First-principles data

compound, space group, system, theory, remark, surface energy σ [J/m²], observed
(010) In₂O₃ surface, Pbcn, 5.5 Å thick layer, DFT (r2SCAN), -, 1.5, -
C40 TaSi2, P6222, "(0001) surface, 4.4 Å film", DFT (LDA), -, 2.5, -
(110) zincblende AlP surface, F4̄3m, 7.8 Å thick layer, MACE-MPA-0 (machine-learned potential), -, 0.8, -
(010) GeSiTi surface, Fdd2, 8.6 Å thick layer, PET-OMat-S (machine-learned potential), -, 1.5, -
(001) NbO₈Sc₂Ta surface, Immm, 6.8 Å thick layer, DFT (PBEsol), -, 0.4, -
Zr2TiN3, Immm, "(001) surface, 18.9 Å film", DFT (PBEsol), -, 2.9, -
(111) body-centered cubic Nb surface, -, 5.7 Å thick layer, rev-vdW-DF2, doubtful: it includes the strain energy of another functional's geometry, 2.6, "Nb (Im-3m): mean surface energy 2.1 J/m² (high temperature, printed temperature unit doubtful)"
(001) O₃RuSr surface, Pnma, 8.3 Å thick layer, MACE-MPA-0 (machine-learned potential), -, 1.1, -